CoAgO2 (P6_3/mmc) (evaluated at temperature T = 600 K) was studied in r²SCAN+U, where its lattice thermal conductivity equals 34 W/(m·K), its isotopically pure κ_ph equals 34 W/(m·K), its lattice thermal conductivity at a crystallite size of 100 nm equals 24 W/(m·K), its thermal diffusivity of the lattice equals 9.7 mm²/s, its volumetric heat capacity at constant volume equals 3.48 MJ/(m³ K) and its anharmonic phonon linewidth as a percentage of phonon frequency (weighted by heat capacity) equals 1.0. Within DFT-HSE06, ZnTeO3 (Pbca) is found to have an electronic part of the relative permittivity (ε_el) of 3.76, a refractive index (RI) of 1.94, a Δn of 0.180, a reflectance R (hν < E_g) of 0.102 and an electronic polarizability volume of 8.24 Å³ per formula unit. Hole-type charge carriers in ordered ZnSn0.5Si0.5As2 (I-4) was studied in HSE06 + spin-orbit coupling, where its Seebeck coefficient α for a doping density of 1e+18/cm³ at room temperature equals 443 uV/K, its Seebeck coefficient α for a doping density of 1e+19/cm³ at room temperature equals 258 uV/K, its Seebeck coefficient α for a doping density of 1e+20/cm³ at room temperature equals 111 uV/K and its Seebeck coefficient α for a doping density of 1e+21/cm³ at room temperature equals 41 uV/K. Within DFT-r2SCAN, AgInSiS4 (I-4) is found to have a frequency of the most intense IR-active phonon of 525 cm^-1, an intensity of the strongest IR band of 993 km/mol, an IR intensity summed over all modes of 2465 km/mol and a max. polar LO freq. of 552 cm^-1. Within DFT-r2SCAN, RhZnCuO4 (Imma) (evaluated at temperature T = 300 K) is found to have a lattice thermal conductivity of 23 W/(m·K), an isotopically pure κ_ph of 24 W/(m·K), a lattice thermal conductivity at a crystallite size of 100 nm of 9.8 W/(m·K), a thermal diffusivity of the lattice of 7.7 mm²/s, a volumetric heat capacity at constant volume of 3.01 MJ/(m³ K) and an anharmonic phonon linewidth as a percentage of phonon frequency (weighted by heat capacity) of 1.2. Within DFT-r2SCAN, 8H-ZnS (P63mc) (at 600 K) is found to have a lattice thermal conductivity κ_L of an individual 100 nm crystallite along the a axis of 6.1 W/(m·K), a grain-interior phonon thermal conductivity parallel to b at 100 nm grain size of 6.1 W/(m·K) and a c-axis κ_ph within one 100 nm crystallite of 4.6 W/(m·K). Ba3Mn2ZrO9 (P63/mmc) (at 300 K) was studied in r²SCAN+U, where its lattice contribution to the thermal conductivity parallel to a equals 5.8 W/(m·K), its phonon thermal conductivity along b equals 5.8 W/(m·K) and its κ_lat (c axis) equals 5.9 W/(m·K). Within DFT-r2SCAN, Ba3Lu4O9 (R3) (remark: signs depend on the cell's orientation) is found to have a piezoelectric modulus d11 of -2.1 pC/N, a piezoelectric modulus d14 of 2.2 pC/N, a piezoelectric modulus d15 of 1.1 pC/N, a piezoelectric modulus d22 of -0.1 pC/N, a piezoelectric modulus d31 of 0.2 pC/N and a piezoelectric modulus d33 of 2.3 pC/N. Holes in HgCd2SeS2 (Cmc21) was studied in r²SCAN + spin-orbit coupling (remark: The undoped crystal's own electrons and holes change the coefficient by 10 μV/K or more up to 10¹⁸ per cm³ at 900 K, and the second set's often at heavier doping and lower temperature too. Those values hang on the gap, and on giving electrons and holes the same relaxation time. r2SCAN usually makes a gap too narrow. HSE06 gives these bands a gap of 1.34 eV), where its Seebeck coefficient α for a doping density of 1e+18/cm³ at 900 K equals 425 uV/K, its Seebeck coefficient α for a doping density of 1e+19/cm³ at 900 K equals 511 uV/K, its Seebeck coefficient α for a doping density of 1e+20/cm³ at 900 K equals 320 uV/K and its Seebeck coefficient α for a doping density of 1e+21/cm³ at 900 K equals 145 uV/K. SrFe3O13P3 (P2_1/m) (evaluated at temperature T = 300 K) was studied in r²SCAN+U, where its median mean free path of heat-carrying phonons equals 18 nm, its median group velocity of heat-carrying phonons equals 2.7 km/s and its median heat-carrier lifetime equals 6.4 ps. Within DFT-r2SCAN, pyrochlore Ru2Ca2O7 is found to have a centroid of the phonon DOS of 345 cm^-1, an equivalent Debye temperature for the first phonon frequency moment of 663 K, a width of the largest phonon bandgap of 0 cm^-1, a zero-point energy of 64.3 meV per atom and a specific isochoric heat capacity c_v at T = 298 K of 0.543 J/g·K. Within DFT-r2SCAN, the S 2p core level of monoclinic Cu2GeS3 (Cc) (reference: 2H-TaS2, in space group 194) is found to have a core-electron binding energy (CEBE) measured from the VB top of 162.52 eV, a BE shift of 1.71 eV, a core-level shift in the initial-state approximation of 1.39 eV and a final-state contribution to the CLS of 0.33 eV. Within r²SCAN + spin-orbit coupling, Sb2Se3 (Fdd2) (remark: The undoped crystal's own electrons and holes change the coefficient by 10 μV/K or more up to 10¹⁸ per cm³ at 300 K, up to 10¹⁹ at 600 K and up to 10²⁰ at 900 K, and the second set's often at heavier doping and lower temperature too. Those values, of which some even have their sign reversed, hang on the gap, and on giving electrons and holes the same relaxation time. r2SCAN usually makes a gap too narrow. HSE06 gives these bands a gap of 0.39 eV) is found to have an intrinsic thermopower at room temperature with a scattering rate proportional to the density of states of -159 uV/K, an intrinsic thermopower at 600 K with a scattering rate proportional to the density of states of -93 uV/K and an intrinsic thermopower at 900 K with a scattering rate proportional to the density of states of -70 uV/K. Hole-type charge carriers in CoTiAs (Pnma) was studied in r²SCAN + spin-orbit coupling (remark: The undoped crystal's own electrons and holes change the coefficient by 10 μV/K or more up to 10²¹ per cm³ at 300 K, up to 10²¹ at 600 K and up to 10²¹ at 900 K, and the second set's often at heavier doping and lower temperature too. Those values, of which some even have their sign reversed, hang on the overlap, and on giving electrons and holes the same relaxation time. r2SCAN can close a real gap. HSE06 gives these bands no gap), where its maximum PF/τ at room temperature equals 6.7 ×10¹⁰ W/(m K² s), its maximum PF/τ at 600 K equals 3.8 ×10¹⁰ W/(m K² s) and its maximum PF/τ at 900 K equals 1.8 ×10¹⁰ W/(m K² s). Within HSE06 + spin-orbit coupling, holes in TaPtAl (F-43m) is found to have a Seebeck coefficient α for a doping density of 1e+18/cm³ at 900 K of 664 uV/K, a Seebeck coefficient α for a doping density of 1e+19/cm³ at 900 K of 512 uV/K, a Seebeck coefficient α for a doping density of 1e+20/cm³ at 900 K of 315 uV/K and a Seebeck coefficient α for a doping density of 1e+21/cm³ at 900 K of 133 uV/K. Within DFT-r2SCAN, TiScSbO6 (P-31c) (evaluated at temperature T = 600 K) is found to have a lattice contribution to the thermal conductivity parallel to a of 3.8 W/(m·K), a phonon thermal conductivity along b of 3.8 W/(m·K) and a κ_lat (c axis) of 3.2 W/(m·K).